Computed values

1. bare Ru(0001) versus amorphous HfO2 with 6.7 OH per nm², initial uptake of HfCl4 after the inhibitor N,N-dimethylaniline (100 Pa; a layer with a one-molecule gap in each cell wherever it stays), precursor at 10 Pa: transition-state theory on rev-vdW-DF2//r²SCAN+rVV10 (no better than guessing on published processes) (remark: this method missed its lab check on sticking probabilities; first steps on ideal surfaces, not a film's selectivity; one patch of a glass that a learned potential made; this approach missed its lab check on selectivity; uptake on HfO2 may be too high; uptake on Ru(0001) may be too high) orders of magnitude by which uptake on Ru(0001) is faster than on HfO2 at 150 °C 0.0, orders of magnitude by which uptake on Ru(0001) is faster than on HfO2 at 250 °C 0.0, orders of magnitude by which uptake on Ru(0001) is faster than on HfO2 at 350 °C 0.0